Formula & Symmetry & System & Theory & Mean E_surf [J m⁻²] & Mean direction-averaged surface stress (tensile positive) [N/m] \\
\hline
Pd₃YS₄ & Pm3̄n, No. 223 & (110) surface plane, outermost layer half a layer of Pd, subsurface PdS₂ and, on the other side, outermost layer half a layer of Pd, subsurface YS₂ & r²SCAN & 0.89 & 1.1 \\
Sc2PtZn & Fm-3m & (100) surface, ending in 2 Sc over PtZn and, on the other side, ending in PtZn over 2 Sc & r²SCAN & 1.70 & 1.2 \\
Ga₂Zr & Cmmm, No. 65 & (001) surface plane, outermost layer 3 Ga, subsurface Zr₂Ga and, on the other side, outermost layer Zr₂Ga, subsurface 3 Ga & r²SCAN & 1.92 & 1.3 \\
Ce2WC2 & P42/mnm & (101) surface, ending in Ce over C and, on the other side, ending in W over CeC & r²SCAN & 1.70 & 0.9 \\